Relaxed structures from a DFT study of the gas-phase protolysis Ta(CH3O)5 + HCOOH → Ta(CH3O)4(HCOO) + CH3OH

They can include metastable forms and fragments. Learned potentials proposed many of the starting structures.

A free molecule (5 C, 13 H, 6 O and 1 Ta atoms, singlet), relaxed in ωB97X-D3(BJ):
25
pbc="F F F"
Ta 0.033 -0.16 0.153
C 1.66 -2.698 -0.455
H 2.549 -2.044 -0.454
H 1.785 -3.475 0.317
H 1.575 -3.189 -1.438
O 0.494 -1.954 -0.194
C 2.683 1.421 -0.52
H 3.721 1.214 -0.211
H 2.638 1.406 -1.623
H 2.405 2.429 -0.168
O 1.826 0.458 0.022
C -2.968 0.015 -0.816
H -3.858 -0.519 -0.445
H -3.141 1.1 -0.706
H -2.839 -0.216 -1.887
O -1.84 -0.38 -0.09
C -1.116 -0.039 3.003
H -2.103 -0.196 2.535
H -0.919 -0.861 3.711
H -1.128 0.912 3.561
O -0.103 -0.004 2.026
O -0.077 0.55 -1.985
C -0.344 1.724 -1.607
H -0.504 2.524 -2.354
O -0.429 1.983 -0.375

The products' complex (6 C, 17 H, 7 O and 1 Ta atoms, singlet), relaxed in ωB97X-D3(BJ):
31
pbc="F F F"
Ta -0.237 -0.234 0.554
C -1.589 2.601 0.671
H -1.877 3.221 1.536
H -2.498 2.374 0.087
H -0.898 3.18 0.033
O -0.982 1.422 1.114
C 2.34 0.701 -1.17
H 2.898 1.586 -1.512
H 2.846 0.252 -0.306
H 2.296 -0.044 -1.979
O 1.03 1.089 -0.758
C 1.852 0.856 2.513
H 2.725 1.286 1.993
H 2.194 0.419 3.466
H 1.134 1.667 2.724
O 1.256 -0.142 1.722
C -1.627 -2.739 1.677
H -2.698 -2.953 1.526
H -1.037 -3.318 0.945
H -1.343 -3.06 2.693
O -1.392 -1.362 1.529
C 0.311 -2.197 -1.825
H -0.683 -2.659 -1.951
H 0.428 -1.425 -2.607
H 1.082 -2.97 -1.983
O 0.446 -1.646 -0.545
O -1.585 0.022 -1.08
C -1.607 0.7 -2.163
H -2.541 0.6 -2.755
O -0.702 1.43 -2.59
H 0.458 1.341 -1.558

The reactants' complex (6 C, 17 H, 7 O and 1 Ta atoms, singlet), relaxed in ωB97X-D3(BJ):
31
pbc="F F F"
Ta -0.309 -0.663 -0.341
C -2.462 1.536 0.057
H -3.503 1.292 0.325
H -2.468 2.364 -0.67
H -1.918 1.856 0.959
O -1.852 0.402 -0.525
C 2.315 0.522 -1.501
H 2.574 0.86 -0.484
H 3.169 -0.034 -1.923
H 2.125 1.411 -2.124
O 1.178 -0.31 -1.483
C 0.98 0.584 2.264
H 2.083 0.637 2.248
H 0.677 -0.353 2.759
H 0.592 1.445 2.831
O 0.469 0.618 0.946
C -0.543 -3.285 1.258
H -1.255 -3.42 2.089
H -0.986 -3.704 0.339
H 0.381 -3.838 1.496
O -0.256 -1.914 1.1
C -0.454 -2.844 -2.617
H 0.449 -2.431 -3.099
H -0.23 -3.863 -2.256
H -1.262 -2.91 -3.365
O -0.85 -2.02 -1.557
O -0.347 3.794 1.841
C 0.168 4.001 0.769
H 0.269 5.014 0.325
O 0.683 3.081 -0.038
H 0.583 2.172 0.376
